* CeRhZn2 (Cmcm): r²SCAN bulk modulus 90 GPa
* Ti4CN3 (I4/mmm), (100) surface: r²SCAN surface energy 1.6 J/m2
* BiScSe3 (P21/m): r²SCAN rigidity modulus 11 GPa, modulus of elasticity in tension 27 GPa
* Ti6ZnSn (P-6m2), (30-31) slab: PBEsol surface energy 2.0 J/m2
* AgZnGaS3 (C2221): HSE06 net magnetization 0.0 μB per atom
* β-Ge3N4: r²SCAN mean atomic volume 12 Å³ per atom
* thortveitite-type Sc2Si2O7: r2SCAN (on a learned potential's structures, which DFT didn't relax again where its forces were small, with any size correction from that potential's own relaxations) migration energy E_m of Cu_i along the easiest route 0.616 eV
* CaCF6 (Fm-3m), ISPIN = 1: r2SCAN0 mean atomic volume 13 Å³ per atom
* PbZr2TiO8 (P2): r²SCAN mean atomic volume 12 Å³ per atom
* Sr3GdAl8 (R3m): r2SCAN+rVV10 formation energy per atom -0.3 eV atom⁻¹
* Ba16Hf3Ti12SiO48 (R3m), ISPIN = 1: HSE06 computed bandgap energy 4.1 eV
* LiCaBi (Pnma): r²SCAN mean atomic volume 26 Å³ per atom